| Compound | Symmetry | Case | Functional | Remark | Result |
|---|---|---|---|---|---|
| Br2 adsorbed on Si(100)-(2×1), with one H on each dimer atom | - | coverage 0.85 per nm², intact | HSE06-D3//r2SCAN+rVV10 | not checked against measurements; at best metastable, as a reacted form is lower in r2SCAN+rVV10 | binding energy to the surface (negative if bound) -0.43 eV |
| the gas-phase dissociative electron attachment e⁻ + PbBr → Pb⁻ + Br | - | - | B2GP-PLYP-D3(BJ)//ωB97X-D3(BJ) | not checked against measurements | thermochemical threshold at 0 K 2.44 eV |
| Si-terminated NiSi(001) surface, MnP structure type, atomically flat and clean | - | terminated with the top layer 0.59 Å above the next ((Ni)) layer, (1×1) surface cell | LAK + Boltzmann transport | the same calculation in r2SCAN missed its lab check on pure metals; the bare face reconstructs in a wider cell | diffusivity of surface scattering, 1 - p (0 if perfectly specular) 0.205; direction-averaged (ρ − ρ_bulk)·d per surface of a thick film 3.68 μΩ cm nm; resistivity size-effect coefficient per surface, Δρ × t, thick-film limit, transport along [010] 6.40 μΩ cm nm; resistivity size-effect coefficient per surface, Δρ × t, thick-film limit, transport along [100] 0.91 μΩ cm nm; unrelaxed 1 − p, with p the Fuchs specularity parameter (0 for specular reflection) 0.181; thickness-normalised excess resistivity Δρ·d for one surface of a thick film, 100% diffuse scattering 17.95 μΩ cm nm |
| amorphous InGaZnO4 | - | Zn atom (neighbours O at 1.95, 2.00, 2.00 and 2.08 Å; nearest metal In at 2.97 Å; 2.24 Å from the defect) at an O vacancy (charge +1; the missing O was bonded to 2 In, 1 Ga and 1 Zn; nearest metals Zn at 2.2 Å, In at 2.3 Å, In at 2.3 Å, Ga at 2.5 Å and Zn at 3.3 Å) | HSE06 on r2SCAN geometries | not checked against measurements; a learned potential made the glass; the structure isn't a minimum in HSE06; it may ionize in a larger cell; the isotropic part lacks core polarization; this form is never the stable one in HSE06 | isotropic HFCC of ⁶⁷Zn 30.3 MHz; smallest-magnitude principal component of the zinc-67 hyperfine interaction 26.3 MHz; intermediate-magnitude principal value of the ⁶⁷Zn hyperfine tensor 27.7 MHz; ⁶⁷Zn hyperfine coupling Azz (largest-magnitude principal value) 37.0 MHz |
| gas-phase conversion of TaCl5 to Ta(NH2NH)Cl4 via protonolysis by N2H4 with release of HCl | - | - | ωB97M-V//ωB97X-D3(BJ) | - | transmission coefficient κ (Eckart tunneling, highest TS, 100 °C) 1; transmission coefficient κ (Eckart tunneling, highest TS, 200 °C) 1; transmission coefficient κ (Eckart tunneling, highest TS, 300 °C) 1; transmission coefficient κ (Eckart tunneling, highest TS, 400 °C) 1 |
| gas-phase silyl group transfer between SiCl(CH3)3 and Si2H6 producing CH3SiCl(CH3)SiH3 and SiH3CH3 | - | - | ωB97M-V//ωB97X-D3(BJ) | not checked against measurements | Δ‡H at 298 K (singlet PES, referenced to separated reactants) 333.1 kJ/mol |
| β-Si3N4(0001) with 6.0 OH and 6.0 NH per nm², carrying the product of O-H* + Ru(tmm)(CO)3 → O-Ru(CO)3(tmm·H)* | - | H2 adsorbed, 1.50 nm² cell, gas at 10 Pa | transition-state theory on HSE06-D3(BJ)//r2SCAN+rVV10 | not checked against measurements; the slab has a lower form | lg θeq for molecular adsorption at 250 °C, with no reactions considered -7.5 |
| SiF4* → SiF3* + F* on the Si-terminated C54-TiSi2(111) surface | - | - | rev-vdW-DF2 | this method missed its lab check; DFT didn't follow the whole path | reaction barrier measured from the adsorbed reactant 0.78 eV; transition-state energy referenced to the vapour-phase reactant 0.59 eV |
| surface reaction Al(CH3)2Cl* + CoCl2* ⟶ Al(CH3)2Cl2* + CoCl* on the Al/Co-terminated CoAl(110) slab | - | - | harmonic transition-state theory on r2SCAN+rVV10//rev-vdW-DF2 | the same calculation in rev-vdW-DF2 missed its lab check on barriers; the energy of spin polarization is rev-vdW-DF2's; close to its periodic image, so may depend on the cell's size; may be too high, as its change with spin is borrowed; only an estimate, as no saddle converged; the slab's lower magnetic state isn't used | log10 of the forward rate coefficient in s⁻¹ per surface site at 200 °C, for unit coverages of the reactants 8.0; log10 of the forward rate coefficient in s⁻¹ per surface site at 300 °C, for unit coverages of the reactants 8.7; log10 of the forward rate coefficient in s⁻¹ per surface site at 400 °C, for unit coverages of the reactants 9.3 |
| reaction SiH2Cl2* → SiHCl2* + H* on Si-terminated ZrSi2(021) (axes c < a < b) | - | - | rev-vdW-DF2 | - | transition-state Si–H bond length for the bond being broken 1.63 angstrom; ν_imag of the transition state (magnitude, slab frozen) 91 cm⁻¹; net atomic Bader charges summed over the adsorbate in the transition state -0.30 e; ZPE(TS) − ZPE(reactant state) -0.04 eV |
| Cu | Fm-3m, no. 225 | Ar–vacancy complex, Ar coordinated by 12 Cu, vacancy formation energy included, referenced to Ar gas | PBEsol on rescaled r2SCAN geometries | not checked against measurements | solution energy without ZPE correction 5.88 eV; solution energy with zero-point vibrational energy (ZPVE) evaluated at the r2SCAN level 5.91 eV |
| HfMo2 | Fd-3m | - | GGA-PBEsol | not checked against measurements | total Fermi surface area, summed over both spins 26.5 Å⁻²; vF (Fermi-surface average) 6.29 ×10⁵ m/s; DOS at EF 0.501 states/(eV atom) |
| single Co adatom on clean RuAl(110) | - | - | rev-vdW-DF2 | - | adatom–Ru bond length (shortest) at the most stable site 2.31 angstrom; adatom height at the lowest-energy site, relative to the outermost atom of the clean surface 1.64 angstrom; net Bader charge at the lowest-energy adsorption site -0.23 e; abs(μ_spin) on the adatom (Hirshfeld, lowest site) 1.94 μB |
| two-atom system of uncharged Mn and Fe in free space | - | lowest electronic state found, relative to the separated-atom limit | scalar-relativistic CCSD(T) | not checked against measurements | interatomic potential energy U(r) at r = 0.6 Å 549.5 eV; interatomic potential energy U(r) at r = 0.7 Å 295.6 eV; interatomic potential energy U(r) at r = 0.8 Å 168.1 eV; interatomic potential energy U(r) at r = 0.9 Å 97.45 eV; interatomic potential energy U(r) at r = 1 Å 56.24 eV; interatomic potential energy U(r) at r = 1.1 Å 32.00 eV |
| a-Al2O3 with a surface OH coverage of 7.2 per nm² | - | reaction OH* + MeSH → SMe* + H2O (MeSH = methanethiol), A = 1.11 nm² per cell | ωB97M-V//r2SCAN+rVV10 | not checked against measurements; one patch of a glass that a learned potential made; the gaseous product is hardly bound there; the product isn't quite the equation's; the slab has a lower form | reaction energy with the products still adsorbed, referenced to the separated reactants 0.22 eV |
| rutile GeO2 | P4_2/mnm, no. 136 | oxygen divacancy (VO–VO), net charge 0 e | r²SCAN | such values missed their lab check | Ge 2p EB(defective) − EB(pristine) in the initial-state picture for an atom 1.3 Å from the defect centre -0.15 eV; Ge 2p EB(defective) − EB(pristine) in the initial-state picture for an atom 1.4 Å from the defect centre -0.54 eV; O 1s binding-energy shift from the defect-free crystal in the initial-state approximation (average of 2 atoms 2.3 Å from the defect center) 0.07 eV; O 1s binding-energy shift from the defect-free crystal in the initial-state approximation (average of 2 atoms 2.4 Å from the defect center) -0.17 eV; Ge 2p EB(defective) − EB(pristine) in the initial-state picture for an atom 3.1 Å from the defect centre -0.09 eV; O 1s EB(defective) − EB(pristine) in the initial-state picture for an atom 3.1 Å from the defect centre -1.02 eV |